Computed values

1. Zn₆Pt₅Rh (space group P2/m): r2SCAN real part of the relative permittivity at 633 nm -5.9, ε_2 at 633 nm 16
2. ZrAs2 (space group Pnma): r2SCAN real part of the relative permittivity at 633 nm 16, ε_2 at 633 nm 20
3. AlPt₂Sr₂Li (space group Ibam): r2SCAN real part of the relative permittivity at 633 nm -7.6, ε_2 at 633 nm 15
4. Al₄PtRu₂Ni (space group R3̄m): r2SCAN real part of the relative permittivity at 633 nm 0.62, ε_2 at 633 nm 15
5. CaAcMg2 (space group Fm-3m): r2SCAN real part of the relative permittivity at 633 nm -5.3, ε_2 at 633 nm 17
6. Al₁₂Zn₃Cu (space group P4/mmm): r2SCAN real part of the relative permittivity at 633 nm -31, ε_2 at 633 nm 39
7. Co₄CuS₈ (space group F4̄3m): r2SCAN real part of the relative permittivity at 633 nm 7.3, ε_2 at 633 nm 10
8. Al₂Pt₉Sb (space group P4/mmm): r2SCAN real part of the relative permittivity at 633 nm 13, ε_2 at 633 nm 41
9. NbNiRh (space group Amm2): r2SCAN real part of the relative permittivity at 633 nm 10, ε_2 at 633 nm 32
10. Sc₂Se (space group Cmcm): r2SCAN real part of the relative permittivity at 633 nm 2.8, ε_2 at 633 nm 14
11. TaTi₄N₄ (space group I4/m): r2SCAN real part of the relative permittivity at 633 nm -11, ε_2 at 633 nm 29
12. AgRh₂Hf (space group P4/mmm): r2SCAN real part of the relative permittivity at 633 nm 24, ε_2 at 633 nm 22
13. Al₂AuRh (space group Cm): r2SCAN real part of the relative permittivity at 633 nm 4.8, ε_2 at 633 nm 21
14. Al₄PtBa (space group Pmma): r2SCAN real part of the relative permittivity at 633 nm 2.5, ε_2 at 633 nm 22
15. TiSnS3 (space group P21/m): r2SCAN+rVV10 real part of the relative permittivity at 633 nm 3.9, ε_2 at 633 nm 8.7
16. AlAu₂Mg (space group Fm3̄m): r2SCAN real part of the relative permittivity at 633 nm -25, ε_2 at 633 nm 31